compound; space group; case; theory; theoretical widest gap near the Fermi level [eV]; theoretical gap between filled and empty levels [eV]
Ga4Al2P5As; P3m1; Zn substituting for Al (next to 3 As and 1 P), 1 in 6; DFT-HSE06; 1.550; 0.000
orthorhombic AgHg2BS4; No. 31; Au replacing Hg (Au_Hg), 1 out of 8; DFT-HSE06; 1.515; 0.000